At the r²SCAN+D3(BJ) level, tetragonal Na2TeO4 (sodium tellurate) (I4/mmm) (remark: without LO-TO splitting) shows a highest zone-center phonon of 777 cm⁻¹.
According to DFT-r2SCAN, tetragonal AgCo2Y (P4/mmm) (remark: doubtful: it relaxed to a cell whose proportions differ from the given one's by over 8%) has a lowest optical phonon at the zone centre (negative if imaginary) of 87.65 cm⁻¹.